First-principles data

monoclinic ZnGeN$_{2}$ (space group P2$_{1}$/c), +1% uniaxial strain along [100] by DFT-LDA => strain energy 0.733 meV atom⁻¹, σ (uniaxial, tension positive) 2.036 GPa
hexagonal InGaSe$_{2}$ (space group P6$_{3}$mc) by vdW-DF-cx => theoretical E$_{g}$^dir 0.428 eV
rhombohedral Sb$_{2}$S$_{3}$ (space group R$\bar{3}$m), -0.5% biaxial strain in the (0001) plane by PBE+D3(BJ) => strain perpendicular to the (0001) plane 0.490 %
tetragonal Ti$_{3}$SnS$_{8}$ (space group P$\bar{4}$m2), at 5 GPa by DFT (PBE) => mean atomic volume 18.3 Å3/atom